Simulation summary

Q: What does DFT-r2SCAN give for an O atom (bonded to 2 In and 1 Ga; 3.08 Å from the defect) at an O vacancy (charge +2; the missing O was bonded to 3 Ga; nearest metals Ga at 1.7 Å, Ga at 2.1 Å, Ga at 2.7 Å, Ga at 2.7 Å and In at 3.3 Å) in melt-quenched amorphous InGaZnO4 (quench rate 3 K/ps) (remark: such values missed their lab check; a learned potential made the glass; includes a lasting rearrangement of the glass)?
A: The ¹⁷O quadrupole coupling C_Q (eQV_zz/h) is -5.44 MHz and the asymmetry parameter η of the electric field gradient tensor is 0.54.

Q: What does transition-state theory on r2SCAN+rVV10 give for the reaction SiMe2(NMe2)2 → SiMe2(NMe2)* + NMe2* (SiMe2(NMe2)2 = bis(dimethylamino)dimethylsilane) on hydroxylated monoclinic ZrO2(-111) with 4.5 bridging OH nm⁻² (1.33 nm² cell, gas at 10 Pa) (remark: this method missed its lab check on sticking probabilities; a lower path may exist; includes a rearrangement of the surface; the product can fall back, so it assumes a further step that takes 1 s; with estimated vibrations)?
A: The log10 of the site-normalized net reaction rate in s⁻¹ at 150 °C, with competing channels neglected is -7.0, the log10 of the site-normalized net reaction rate in s⁻¹ at 250 °C, with competing channels neglected is -6.1, the log10 of the site-normalized net reaction rate in s⁻¹ at 350 °C, with competing channels neglected is -7.3 and the log10 of the site-normalized net reaction rate in s⁻¹ at 450 °C, with competing channels neglected is -8.6.

Q: What does DFT-r2SCAN give for the fluorine interstitial in alpha-gallium mononitride (charge +1)?
A: The Bader charge of one N atom 2.8 Å from the defect center is -1.60 e, the Bader charge of one N atom 2.9 Å from the defect center is -1.60 e, the Ga Bader charge averaged over 2 atoms located 2.9 Å from the center of the defect is 1.62 e, the Bader charge of one Ga atom 3.0 Å from the defect center is 1.63 e, the Bader charge of one N atom 3.0 Å from the defect center is -1.62 e and the N Bader charge averaged over 2 atoms located 3.3 Å from the center of the defect is -1.60 e.

Q: What does r2SCAN molecular dynamics give for one impact of a neutral 15 eV Ar atom on clean Mo(110) (incident along the normal, aimed at a point 0.1 Å from the highest Mo atom, on a line that passes 0.10 Å from Mo at the top and 1.47 Å from Mo 2.1 Å below the top, slab at 0 K, depths below the host's highest atom, negative above it) (remark: one trajectory, not a mean)?
A: The projectile kinetic energy E_k at time 1.3 fs is 15.03 eV, the projectile kinetic energy E_k at time 8.9 fs is 15.01 eV, the projectile kinetic energy E_k at time 16.6 fs is 14.91 eV, the projectile kinetic energy E_k at time 24.3 fs is 13.86 eV, the projectile kinetic energy E_k at time 35 fs is 1.25 eV and the projectile kinetic energy E_k at time 55.1 fs is 3.97 eV.

Task: estimate the r2SCAN+rVV10 result for the reaction NH3(g) → N(surface) + 3/2 H2(g) on N-covered Ni(100) at a coverage of 8.3 N atoms/nm², starting from the clean surface (0.96 nm² cell) (remark: this method missed its lab check; its electronic state is in doubt).
Answer: avg. reaction energy, zero to current coverage -0.03 eV

Q: What does rev-vdW-DF2 give for CHCOH adsorbed on the Rh (111) facet (remark: this method missed its lab check on binding energies)?
A: The ΔG_ads (harmonic approximation, 200 °C, 10 Pa) is -2.12 eV, the ΔG_ads (harmonic approximation, 300 °C, 10 Pa) is -1.84 eV and the ΔG_ads (harmonic approximation, 400 °C, 10 Pa) is -1.56 eV.

Q: What does HSE06-D3//r2SCAN+rVV10 give for GeCl4 precursor or reactant on an unpassivated α-Al2O3(0001) surface (coverage 0.73 per nm², reacted: split into GeCl3 (on Al and O) and Cl (on Al), 1 Ge-Cl bond opened) (remark: not checked against measurements; other products may be lower)?
A: The energy change on reactive adsorption of the gas-phase molecule (negative if exothermic) is -2.21 eV.

Q: What does PBE0-D3(BJ)//ωB97X-D3(BJ) give for the gas-phase dissociative electron attachment e⁻ + NbBr2 → NbBr⁻ + Br (remark: not checked against measurements; a ground state's spin is unsure)?
A: The thermochemical threshold at 0 K is 3.08 eV.

Task: estimate the PBEsol ΔSCF on r2SCAN+rVV10 geometries result for an O atom (bonded to C; one of 3 alike) of intact adsorbed Co(CO)3(NO) on pristine CoSi2(111) terminated by a complete Si–Co–Si triple layer (coverage 0.91 per nm²) (remark: not checked against measurements; at best metastable, as a reacted form is lower).
Answer: O 1s XPS chemical shift referenced to O bonded to C in the free Co(CO)3(NO) molecule after addition of the adsorbate-free surface's work function -2.00 eV

Q: What does CCSD(T)//PBE0-D3(BJ) give for the gas-phase reaction SiCl3N(C(CH3)(NCH(CH3)2))(CH(CH3)2) → SiCl3NHCH(CH3)2 + CH3CH(CH3)NCCH2 (remark: not checked against measurements)?
A: The reaction enthalpy at 298 K is 139.7 kJ/mol.

Q: What does rev-vdW-DF2 give for SiF2CH3* → CH3* + SiF2* on Ru(0001) (remark: not checked against measurements)?
A: The ΔE of reaction with adsorbates at infinite separation is -0.36 eV.

Q: What does HSE06+rVV10 on r2SCAN+rVV10 geometries give for one Ag atom on free-standing monolayer h-BN with a single B vacancy, at 4% biaxial tension (remark: not checked against measurements; leaving the opening costs more)?
A: The permeation barrier across the sheet, referenced to the landing site is 1.17 eV.

Task: estimate the DFT-HSE06 result for V_OH defect (one H inside an O vacancy) in a-In-Ga-Zn-O with In:Ga:Zn = 4:2:3 (remark: a learned potential made the glass; not checked against measurements).
Answer: standard deviation over sites of the reaction energy per H for filling the vacancy from H2 gas, charge state 0 empty and +1 filled, Fermi level at the CBM 0.31 eV and standard deviation over sites of the reaction energy per H for filling the vacancy from H2 gas, charge state +2 empty and +1 filled, Fermi level at the CBM 0.31 eV

Q: What does harmonic transition-state theory on RPBE//rev-vdW-DF2 give for the reaction SiCl2CH3* → SiClCH3* + Cl* on Si-terminated TiSi(210) (axes b < c < a)?
A: The log10(k_1/s⁻¹), forward step, T = 200 °C is 11.9, the log10(k_1/s⁻¹), forward step, T = 300 °C is 12.1, the log10(k_1/s⁻¹), forward step, T = 400 °C is 12.3 and the log10(k_rev/s⁻¹) at 300 °C, per site at unit coverages is 10.7.

Q: What does ωB97M-V//ωB97X-D3(BJ) give for gaseous FeOCl2 (name: dichlorooxoiron) (remark: not checked against measurements)?
A: The electron affinity at the fixed neutral geometry is 3.73 eV and the AEA is 4.27 eV.

Q: What does r2SCAN+rVV10 give for SiH2(NEt2)2 adsorbed on hydroxylated hexagonal La2O3(0001), with 10.0 OH per nm² (coverage 0.83 per nm², intact) (remark: one of several forms of this termination; the surface is metastable, as it has a lower form; a bond of the surface opens)?
A: The shortest H-La bond length between adsorbate and surface is 2.53 Å, the shortest Si-O bond length between adsorbate and surface is 1.71 Å, the length of the shortest O-H···N H-bond, measured from the surface H atom to the acceptor is 1.87 Å, the largest change in silicon-nitrogen bond length on adsorption is 0.106 Å, the largest change in silicon-hydrogen bond length on adsorption is 0.098 Å and the largest change in carbon-nitrogen bond length on adsorption is 0.016 Å.

Q: What does r2SCAN-D4//ωB97X-D3(BJ) give for the gas-phase ion-pair formation e⁻ + InMe(OMe) → In(OMe)⁺ + CH3⁻ + e⁻ (remark: not checked against measurements)?
A: The thermochemical threshold at 0 K is 9.01 eV.

Q: What does ωB97M-V//ωB97X-D3(BJ) give for gaseous Ru(OH) (name: hydroxoruthenium) (remark: not checked against measurements; unsure, as CCSD(T) disagrees; a ground state's spin is unsure; not a one-electron transition, so may not be a spectrum's first strong band)?
A: The first VDE of the corresponding monoanion is 0.89 eV.

Task: estimate the r2SCAN-D4//PBE0-D3(BJ) result for the gas-phase reaction GaH3 + H2S → GaH2(SH) + H2 (remark: not checked against measurements; the barrier from the reactants' complex may be much higher).
Answer: ΔH^‡ at 298 K for one step, referenced to isolated reactants 5.3 kJ/mol

Q: What does transition-state theory with Eckart tunneling on CCSD(T)//ωB97X-D3(BJ) give for the gas-phase silylation reaction GaF3 + SiH2Cl2 → Ga(SiHCl2)F2 + HF (remark: not checked against measurements; its basis overbinds saddles with such heavy atoms, so the barrier is probably too low)?
A: The log₁₀ of the rate coefficient in cm³ molecule⁻¹ s⁻¹ at 100 °C in the high-pressure limit is -33.5, the log₁₀ of the rate coefficient in cm³ molecule⁻¹ s⁻¹ at 200 °C in the high-pressure limit is -29.5, the log₁₀ of the rate coefficient in cm³ molecule⁻¹ s⁻¹ at 300 °C in the high-pressure limit is -26.7 and the log₁₀ of the rate coefficient in cm³ molecule⁻¹ s⁻¹ at 400 °C in the high-pressure limit is -24.8.

Q: What does optB88-vdW//rev-vdW-DF2 give for the reaction SiH4* → SiH3* + H* on Si-terminated tetragonal MoSi2(112) precovered with 16.9 Si per nm² (1.24 nm² cell) (remark: the same calculation in rev-vdW-DF2 missed its lab check on clean surfaces' barriers; the layer has a lower arrangement that the search missed; the surface itself rearranges; counts from the reactant's rearranged layer; it binds differently on the clean surface)?
A: The TS energy shift, covered minus clean surface, gas-referenced is -0.22 eV.

Q: What does LAK on r2SCAN geometries give for an O atom (bonded to 3 In and 1 Ga at 1.94 to 2.36 Å) in amorphous InGaZnO_x (In/Ga/Zn molar ratio 3/2/1) (defect-free, quenched sample 2) (remark: such values missed their lab check; a learned potential made the glass)?
A: The ¹⁷O quadrupole coupling C_Q (eQV_zz/h) is 3.12 MHz.

Task: estimate the RPBE ΔSCF on r2SCAN+rVV10 geometries result for a Cl atom (in Cl3OW; bonded to W, and to Ru of the surface) of reacted WOCl4 (split into Cl3OW (on Al and Ru) and Cl (on Al and Ru)) on bare, unpassivated (110) RuAl (coverage 1.00 per nm²) (remark: not checked against measurements; other products may be lower).
Answer: Cl 2p3/2 XPS chemical shift referenced to Cl bonded to W in the free WOCl4 molecule after addition of the adsorbate-free surface's work function -2.15 eV

Q: What does PW6B95-D3(BJ)//ωB97X-D3(BJ) give for the gas-phase insertion ScCl3 + SiH2 → Sc(SiH2Cl)Cl2 (remark: the same calculation in ωB97M-V missed its lab check on transition metals' reaction enthalpies; the bond is only partly broken in the product)?
A: The enthalpy of reaction at 298 K is -171.6 kJ/mol.